First-principles data

Q: What does PET-OMat-S (machine-learned potential) give for Pt4Au3 (space group R3m) (+1% uniaxial strain along [0001])?
A: The volume is 17 Å³ per atom.

Task: estimate the PBE+D3(BJ) result for TiCl4 (space group P2/c) (on the lattice of ZrCl4) (remark: without LO-TO splitting).
Answer: highest Γ-point phonon frequency 437 cm^-1

As measured, unstrained MgTiO3 (geikielite (hexagonal), R-3) has a refractive index of 2.19 (mean index).
Task: estimate the GGA-PBE result for MgTiO3 (space group R3c) (on the lattice of MgSiO3).
Answer: lowest zone-center optical phonon frequency (negative if imaginary) 262.5 cm^-1, orientationally averaged electronic relative permittivity ε_r,∞ 5.231, long-wavelength refractive index n_∞ averaged over polarisation directions 2.287 and birefringence (n_e − n_o) -0.113

Task: estimate the SevenNet-l3i5 (machine-learned potential) result for Sr2ZrTiO6 (space group P4/mmm).
Answer: heat of formation -3.1 eV atom⁻¹

Task: estimate the optB88-vdW result for MoN (space group #139) (remark: doubtful: it includes the strain energy of another functional's geometry).
Answer: relative energy E_rel (reference: P63mc structure) 266.6 meV per atom

Q: What does SevenNet-l3i5 (machine-learned potential) give for Na2HOI (space group Pnma)?
A: The polycrystalline shear modulus in the Voigt-Reuss-Hill approximation is 4.63 GPa, the Hill-averaged Young's modulus is 12.21 GPa, the Poisson's ratio (Hill) is 0.318, the longitudinal sound velocity v_l (polycrystalline) is 2.634 km s⁻¹, the polycrystalline transverse sound velocity is 1.361 km s⁻¹ and the Debye temperature from elastic constants is 154.7 K.

Task: estimate the GGA-PBEsol result for CrF6K3 (space group #225).
Answer: volume 16 Å³ per atom

Q: What does PET-OMAD-S (machine-learned potential) give for AlCNZr (space group #123) ((001) in-plane biaxial strain of -1.5%)?
A: The volume is 11 Å³ per atom.

Q: What does GGA-PBE give for FeHfO6Sr2 (space group #225)?
A: The DOS within ~0.2 eV of E_F is 0.341 states/eV per atom, the degree of spin polarisation around E_F is -100 % and the max. atomic spin moment m_s is 1.636 Bohr magnetons.

Q: What does DFT-LDA give for Cl2Cs2F4Si (space group #139) ((110) in-plane biaxial strain of +1%)?
A: The calculated direct gap E_g,dir is 5.093 eV.

Task: estimate the GGA-PBE result for Li3Pb (space group #225) (remark: without LO-TO splitting).
Answer: highest Γ-point phonon frequency 330 cm^-1

Task: estimate the r²SCAN result for Ca2MnO8Ti2 (space group #12) ((001) in-plane biaxial strain of -1%).
Answer: calculated E_gap 2.7 eV